Simulation summary

PbNaN (P-1) was studied in r2SCAN, where its enthalpy of formation equals -0.09 eV atom⁻¹.

Within r2SCAN, RhCo4Fe3 (P4/mmm) is found to have an enthalpy of formation of -0.14 eV atom⁻¹.

Within r2SCAN+rVV10, C5H5NO3S (P2_1/c) is found to have an enthalpy of formation of -0.41 eV atom⁻¹.

Within r2SCAN+U, FeAsO2Cl (P2_1/m) is found to have an enthalpy of formation of -1.28 eV atom⁻¹.

VZr2Ge2 (P4/mbm) was studied in r2SCAN, where its enthalpy of formation equals -0.75 eV atom⁻¹.

Within r2SCAN+rVV10, SiTe (Cm) is found to have an enthalpy of formation of 0.03 eV atom⁻¹.

Zr4LuLa3O14 (R-3m) was studied in r2SCAN, where its enthalpy of formation equals -3.77 eV atom⁻¹.

Within r2SCAN, Ta4Nb3Ru (P4/mmm) is found to have an enthalpy of formation of -0.14 eV atom⁻¹.

Within r2SCAN, In2GaSn2 (C2/m) is found to have an enthalpy of formation of 0.13 eV atom⁻¹.

Within r2SCAN, AlSr2Ge3 (Fmmm) is found to have an enthalpy of formation of -0.50 eV atom⁻¹.

Within r2SCAN, K2Be2SnF8 (R-3m) is found to have an enthalpy of formation of -3.14 eV atom⁻¹.

Within r2SCAN, AgPtSbO6 (P-31c) is found to have an enthalpy of formation of -0.76 eV atom⁻¹.

GeTe2 (Fdd2) was studied in r2SCAN+rVV10, where its enthalpy of formation equals -0.01 eV atom⁻¹.

OsNiSrP2 (I-4m2) was studied in r2SCAN, where its enthalpy of formation equals -0.80 eV atom⁻¹.

Ca2RaAs2 (P-3m1) was studied in r2SCAN+rVV10, where its enthalpy of formation equals -1.36 eV atom⁻¹.

Within r2SCAN+rVV10, InBiSeS2 (P2_1/m) is found to have an enthalpy of formation of -0.57 eV atom⁻¹.